First-principles data

formula; symmetry; case; functional; remark; result
WC; P-6m2; Sᵢ center, most stable configuration, S on the site of a displaced C atom, 6 W and 9 C neighboring S, host C left off lattice positions, S from H₂S with H₂ evolution; r2SCAN meta-GGA; not checked against measurements; "solution energy (without zero-point energy) 6.16 eV; solution energy (with zero-point energy) 6.11 eV"
Ni₃Si; Pm-3m; Cl at a vacancy trap on the Ni sublattice, Cl coordination: 4 Ni + 4 Si, incl. E_f of the Ni vacancy, μ_Cl from Cl₂(g), μ_Ni from elemental Ni; PBEsol on rescaled r2SCAN geometries; not checked against measurements; "solution energy (without zero-point energy) 3.64 eV; solution energy (with zero-point energy from r2SCAN) 3.68 eV"
PtAl₂; Fm-3m; Cd_{Pt} center, Δμi ≤ 0 and vacancy E_f ≥ 0 as the only bounds on the rich limits, no limits from other compounds; r2SCAN meta-GGA; not checked against measurements; "solution energy (Pt-rich, Cd from bulk Cd) 3.38 eV; solution energy (Al-rich, Cd from bulk Cd) 0.48 eV"
Ta2C; P-3m1; Cl trapped at a vacancy of Ta, Cl next to 3 Ta and 3 C, including the vacancy's formation, Cl taken from Cl2 gas, removed Ta referred to the pure element; r2SCAN meta-GGA; not checked against measurements; "solution energy (without zero-point energy) 4.11 eV; solution energy (with zero-point energy) 4.15 eV"
Nb2N; P-31m; Ga on N's site, the lowest of the inequivalent sites; optB86b-vdW on r2SCAN geometries; not checked against measurements; solution energy (against bulk Ga and N2) 6.08 eV
ScAl; Pm-3m; B trapped at a vacancy of Sc, B next to 4 Al and 3 Sc, including the vacancy's formation, B taken from B2H6 with release of H2, removed Sc referred to the pure element; r2SCAN meta-GGA; "not checked against measurements; a site further from the vacancy may bind it more"; "solution energy (without zero-point energy) 2.79 eV; solution energy (with zero-point energy) 2.41 eV"
Ni₂Si; Pnma; Ru_{Ni} center, most favorable crystallographically distinct site, rich conditions limited only by the pure elements or spontaneous vacancies, no other intermetallics or compounds included; optB86b-vdW on r2SCAN geometries; not checked against measurements; "solution energy (Ni-rich, Ru from bulk Ru) 0.13 eV; solution energy (Si-rich, Ru from bulk Ru) -0.68 eV"
Mo2C; Pbcn; Sc on Mo's site, rich limits set by the pure elements or spontaneous vacancies, ignoring other compounds; RPBE on r2SCAN geometries; not checked against measurements; "solution energy (Mo-rich, Sc from bulk Sc) -0.80 eV; solution energy (C-rich, Sc from bulk Sc) -1.08 eV"